- AlTaO₄ (aluminum orthotantalate) in C2/m: r2SCANh formation energy -3.22 eV per atom